DFT results

## C<sub>7</sub>Hf<sub>4</sub>Zr<sub>3</sub> in R3m, no. 160, neutral V<sub>C</sub> defect (site 5 of 7), 42-atom cell, chemical potentials of the pure elements
r2SCAN+SOC results
remark: doubtful: it includes the strain energy of another functional's geometry
defect formation enthalpy ΔH<sub>f</sub>: 1.25 eV

## HfMg<sub>3</sub>Sc<sub>4</sub> in P4/mmm, no. 123, neutral V<sub>Sc</sub> defect (next to 4 Hf, 4 Mg and 4 Sc), simulation box of 32 atoms
DFT-PBEsol results
DOS within ~0.4 eV of E<sub>F</sub>: 1.156 states/eV per atom

## Ni<sub>2</sub>SnZr (11-20) surface in P6<sub>3</sub>/mmc, no. 194, 10.6 Å slab
r2SCAN+rVV10 results
WF: 4.52 eV

## D022 VPd3 in I4/mmm, (100) surface, 3.8 Å film
PBEsol+DMFT results
remark: not the ground state
maximum long-time d-shell magnetic moment in the paramagnetic phase: 1.862 μB
maximum short-time (τ = 0) d-shell moment: 2.488 μB
mass enhancement factor: 2.459

## S<sub>6</sub>Sr in C2/c, no. 15
DFT-PBEsol results
compression modulus: 15 GPa

## Ruddlesden-Popper strontium orthotitanate in I4/mmm, no. 139, Ba<sub>Sr</sub> defect, substituted fraction x = 1/10
DFT-r2SCAN results
a: 3.900 angstrom
c lattice constant: 12.67 angstrom
average bond length at the dopant site (9 nearest neighbors): 2.755 angstrom
volumetric strain based on volume per atom: 1.270 %

## CoPTe in P21/c
PET-OMat-S (machine-learned potential) results
formation energy: -0.32 eV/atom

## AlV<sub>3</sub>W<sub>2</sub> in P4/mmm, no. 123
optB86b-vdW results
DOS within ~0.4 eV of E<sub>F</sub>: 0.869 states/eV per atom

## HfPt2Au, (110) film, about 12 Å thick, with Pd for the outermost Au
DFT-r2SCAN results
calculated band-gap energy: 0.00 eV

## FeGe<sub>2</sub>LaRu in I-4m2, no. 119, neutral C<sub>i</sub> defect, simulation box of 25 atoms
DFT-r2SCAN results
displacement d<sub>max</sub> of the most displaced host atom: 0.510 angstrom

## MnS<sub>6</sub>Ta<sub>2</sub> in C2/m, no. 12
rVV10 results
formation energy: -1.00 eV/atom

## Ti2Zn5Sn in Pbam, Cd substituting for Zn (site 3 of 3), 1 in 20
DFT-HSE06 results
substitutional energy: 0.47 eV

## Ag<sub>6</sub>GaZn in P4/mmm, no. 123, neutral V<sub>Zn</sub> defect, simulation box of 32 atoms
DFT-HSE06 results
DOS within ~0.4 eV of E<sub>F</sub>: 0.251 states/eV per atom

## V<sub>8</sub>W in I4/mmm, no. 139
r2SCAN+D3(BJ) results
V/N: 13.3 Å3/atom

## ordered InSe<sub>0.5</sub>S<sub>0.5</sub> in P6<sub>3</sub>mc, no. 186, atomically thin sheet, 4-layer
HISS results
electron affinity (EA): 4.33 eV

## GaPd<sub>2</sub>Sr<sub>2</sub> in Immm, no. 71
DFT-PBEsol results
formation energy: -0.65 eV/atom

## CaCuBi in F-43m
PET-MAD-S 1.6 (machine-learned potential) results
G<sub>VRH</sub>: 29.68 GPa
isotropic Young's modulus in the Voigt–Reuss–Hill (VRH) scheme: 74.09 GPa
elastic stiffness c11: 94.35 GPa
elastic stiffness c12: 26.37 GPa
elastic stiffness c44: 27.11 GPa
Poisson's ratio (Hill): 0.248

## InSbO3, Ge substituting for In in a sheet, 1 in 6
sX-LDA results
ionization potential: 3.52 eV

## ordered Bi<sub>2</sub>S<sub>2.5</sub>Se<sub>0.5</sub> (010) surface in C2/m, no. 12, 6.1 Å slab
DFT-r2SCAN results
calculated minimum direct energy gap: 0.908 eV

## MnPdS<sub>2</sub> in R-3m, no. 166
DFT-PBEsol results
DOS within ~0.2 eV of E<sub>F</sub>: 0.569 states/eV per atom
⟨v<sub>F</sub>⟩: 3.051 10⁵ m/s
spin polarization near E<sub>F</sub>: 35.97 %
maximum spin magnetic moment on a single atom: 1.940 μB

## PdCoNiAuIn6 in Pm
DFT-r2SCAN results
formation energy: -0.21 eV/atom

## At<sub>2</sub>Cd, neutral V<sub>At</sub> defect in a sheet, simulation box of 36 atoms
DFT-HSE06 results
WF: 3.81 eV

## IrNb<sub>4</sub>Ti<sub>4</sub> (100) surface in I4/mmm, no. 139, 9.6 Å slab
DFT-PBEsol results
DOS within ~0.2 eV of E<sub>F</sub>: 1.171 states/eV per atom

## Ge<sub>13</sub>Sn in Imm2, no. 44
optB88-vdW results
DOS within ~0.4 eV of E<sub>F</sub>: 0.039 states/eV per atom

## CoIr<sub>2</sub>Sc<sub>3</sub> in Cmmm, no. 65
r2SCAN+rVV10 results
magnetic moment per atom: 0.05 μB per atom

## La2Co3NiSi4 in C222, Al substituting for Co (site 1 of 3), 1 in 9
PBEsol+DMFT results
maximum long-time d-shell magnetic moment in the paramagnetic phase: 0.495 μB
maximum short-time (τ = 0) d-shell moment: 1.450 μB

## Cs2Rh2SeS3 in Cm
DFT-r2SCAN results
enthalpy of mixing ΔH<sub>mix</sub> from the R-3m end members CsRhSe<sub>2</sub> and CsRhS<sub>2</sub>: 6.890 meV per atom

## ordered CdS<sub>0.2</sub>Te<sub>0.8</sub> in Cm, no. 8
DFT-r2SCAN results
a: 7.869 angstrom
b: 4.543 angstrom
c lattice constant: 18.74 angstrom

## GePd<sub>3</sub>Pt<sub>3</sub>Si<sub>2</sub> in P3, no. 143, neutral Pt<sub>Pd</sub> defect, simulation box of 27 atoms
DFT-PBEsol results
DOS within ~0.4 eV of E<sub>F</sub>: 0.214 states/eV per atom

## InNiSc<sub>2</sub> (110) surface in P4/mmm, no. 123, 11.2 Å slab
DFT-HSE06 results
calculated band-gap energy: 0.00 eV

## Ca2AgZn2P3 in P63/mmc, neutral Ag vacancy, 48-atom cell
DFT-r2SCAN results
remark: doubtful
net spin magnetic moment per cell: 0.250 μB
maximum spin magnetic moment on a single atom: 0.041 μB

## Hf<sub>3</sub>S<sub>3</sub>Se<sub>2</sub>Te, neutral S<sub>Se</sub> defect in a sheet, simulation box of 36 atoms
SCAN+rVV10 results
electron affinity (EA): 4.89 eV